a V3Se4(0001) slab in P6_3/m (6.6 Å thick layer) was studied in r2SCAN, where its workfunction equals 4.9 eV.

Within HSE06, the (010) surface of Sc4STe5 in C2/m (7.8 Å film) is found to have an electron affinity χ of 4.3 eV.

Within HSE06, S substituting for O in SrLa2O4 in Fd-3m (1 in 16) is found to have a theoretical max. energy gap near EF of 4.570 eV and a theoretical energy gap between occupied and unoccupied states of 4.570 eV.

Within PBEsol, a Pb_Mg center in Mg2LaPd in Cmcm (on 1 of 12 sublattice sites) is found to have a substitution energy of -0.5 eV.

a Cu2HfS2Se(001) slab in C2/m (13.3 Å thick layer) was studied in r2SCAN, where its E_vac − E_VBM equals 4.6 eV.

A Ti_Pd⁰ center in TiPdGe in P-6m2 (36-atom supercell) was studied in optPBE-vdW, where its density of electronic states g(E) within roughly 0.4 eV on either side of the Fermi level equals 0.719 states/eV per atom.

ZrMo2O8 in C2/c was studied in PBEsol, where its ΔHf equals -2.4 eV/atom.

Within r²SCAN+rVV10, a Br_I center (3-fold site) in SrIn2I4 in C2/m (on 1 of 20 sublattice sites) is found to have a lattice parameter along the a axis of 15.25 angstrom, a b lattice parameter of 4.726 angstrom, a cell length c of 10.32 angstrom, an average nearest-neighbor distance at the 3-coordinate dopant site of 3.053 angstrom and a lattice volume change on a per-atom basis of -0.316 %.

Within PBEsol+D3, Zn2AlInN2O2 in Pc is found to have an average volume per atom of 12 A^3/atom.

Within LDA, CaGeO3 wollastonite in P-1 (remark: doubtful: it includes the strain energy of another functional's geometry) is found to have a ΔHf of -2.7 eV/atom. Measurements on it find a formation enthalpy of -1285.3 kJ/mol (triclinic, 298 K).

Nb8Au in I4/mmm was studied in PBEsol, where its theoretical energy band gap equals 0.0 eV.

Within mBEEF, Y2GeCl2 in P-3m1 (remark: doubtful: it includes the strain energy of another functional's geometry) is found to have a ΔHf of -1.9 eV/atom.

A V_Ti⁰ center in CaIn2TiO6 in R3 (40-atom supercell) was studied in N12, where its cell spin magnetic moment equals 4.001 μB and its largest on-site spin moment equals 0.530 μB.

Within HSE06, an α-gallium oxide(11-20) slab (7.5 Å thick layer) is found to have an electron affinity χ of 4.8 eV. In experiments on Ga2O3 (β), the electron affinity is 4 eV (bulk).

Within MACE-MPA-0 (machine-learned potential), CuGaSn2O6 in R3 is found to have an elastic stiffness c44 of 37.69 GPa, a νH of 0.348, a longitudinal wave velocity of the polycrystalline aggregate of 5.746 km/s, a polycrystalline shear wave velocity of 2.774 km/s and a Debye temperature derived from elastic moduli of 408.2 K.

Sc2AsS in R-3m was studied in HLE17, where its density of electronic states g(E) within roughly 0.2 eV on either side of the Fermi level equals 0.481 states/eV per atom and its mean magnitude of the group velocity on the Fermi surface equals 4.895 10⁵ m/s.

Within PBEsol, Co2Hf3Ge4 in C2/m is found to have a Debye temperature derived from elastic moduli of 341.7 K.

Within PET-OMat-S (machine-learned potential), Ga2AlNP2 in I-4m2 is found to have a frequency of the lowest Γ-point optical mode (negative values denote imaginary frequencies) of 115.2 cm^-1.

TaCrP in P-62m was studied in PET-OMat-S (machine-learned potential), where its ΔHf equals -0.7 eV/atom.

A V_Zn⁰ center (site 2 of 2) in MgCdZn4O6 in P3 (36-atom supercell) was studied in HSE06, where its theoretical max. energy gap near EF equals 1.746 eV, its theoretical energy gap between occupied and unoccupied states equals 0.114 eV, its cell spin magnetic moment equals 2 μB and its largest on-site spin moment equals 0.502 μB.

The (11-20) surface of Y2SbTe in R-3m (8.6 Å film) was studied in PBEsol, where its surface energy σ equals 1.0 J/m2.

Fe3Co5Pd2 in P3m1 was studied in SOGGA, where its density of electronic states g(E) within roughly 0.4 eV on either side of the Fermi level equals 1.218 states/eV per atom, its spin polarization ratio near the Fermi energy equals -57.84 % and its largest on-site spin moment equals 2.720 μB.

K2IClF2 in I4mm was studied in r2SCAN, where its average volume per atom equals 25 A^3/atom.

NbPd in C2/m was studied in WC, where its density of electronic states g(E) within roughly 0.2 eV on either side of the Fermi level equals 0.796 states/eV per atom and its mean magnitude of the group velocity on the Fermi surface equals 3.988 10⁵ m/s.

Within r2SCAN, a Mn2Co4Ga2C(101) slab in I4/mmm (12.6 Å thick layer) (remark: doubtful) is found to have a workfunction of 4.3 eV.

Within HSE06, Zr substituting for Nb in Sr2NbO4 in I4/mmm (1 in 5) (remark: doubtful: it includes the strain energy of another functional's geometry) is found to have a substitution energy of -2.5 eV.

Within r2SCAN, an Ag_Cu center in Ca3Ni4Cu4 in I-42m (on 1 of 12 sublattice sites) is found to have a density of electronic states g(E) within roughly 0.4 eV on either side of the Fermi level of 0.654 states/eV per atom.

Within r²SCAN+rVV10, a sheet of SnZnSSe in P3m1 (3L) is found to have a nearest-neighbor distance averaged over all atoms of 2.479 angstrom, a thickness excluding van der Waals radii of 20.81 angstrom and an average interlayer spacing of 7.983 angstrom.

Within r2SCAN, MgYAl4 in Immm is found to have a density of electronic states g(E) within roughly 0.2 eV on either side of the Fermi level of 0.341 states/eV per atom.

A V_S⁰ center (site 3 of 6) in Nb2Pt3S6Se4 in P3m1 (45-atom supercell) was studied in rVV10, where its density of electronic states g(E) within roughly 0.4 eV on either side of the Fermi level equals 0.427 states/eV per atom.

Within r2SCAN, the (010) surface of Pd2SnP in Pnma (9.2 Å film) is found to have a workfunction of 4.7 eV.

a GaAl2P2Sb(100) slab in I-4m2 (8.0 Å thick layer) was studied in LDA, where its electron affinity χ equals 4.3 eV.